[HSE06 on r2SCAN+rVV10 geometries] a free-standing (101) film of 8 cation layers cut from polar orthorhombic (Pca21) Hf0.5Zr0.5O2, polar axis c, Hf and Zr in alternate planes, with 1 × (F⁻ added on the positive face and H⁺ added on the negative face) per 37 Å² cell (remark: not checked against measurements; the bare film is only metastable; sensitive to the arrangement of H): ionisation energy minus that of the adsorbate-free film (taken from the bulk valence band edge, mean of both sides) = -0.11 eV
[one-shot HSE06 on r2SCAN+rVV10 orbitals and geometries] substrate-free ZrO2 film 5 cation layers thick, cut parallel to the (-111) plane of the monoclinic P21/c crystal, NH substituted for O on both faces, 4 per face per 44 Å² cell (remark: not checked against measurements; sensitive to the arrangement of H): ionisation energy minus that of the adsorbate-free film (taken from the bulk valence band edge, mean of both sides) = -2.12 eV
[r2SCAN+rVV10] free-standing HfO2 slab (parent phase: antipolar orthorhombic Pbca, orientation: (001), cation layers: 6), planes indexed using lattice constants 10.0, 5.2, 5.0 Å, after adsorption of 2 HF on each face of the 52 Å² cell (remark: not checked against measurements; the bare film is only metastable; sensitive to the arrangement of H): ionisation energy minus that of the adsorbate-free film (taken from the bulk valence band edge, mean of both sides) = 0.48 eV
[one-shot HSE06 on r2SCAN+rVV10 orbitals and geometries] a free-standing (100) film of 6 cation layers cut from rutile (P42/mnm) GeO2, 2×2 cell, with 3 H2O taken up on each face per 51 Å² cell (remark: not checked against measurements; sensitive to the arrangement of H): ionisation energy minus that of the adsorbate-free film (taken from the bulk valence band edge, mean of both sides) = -1.87 eV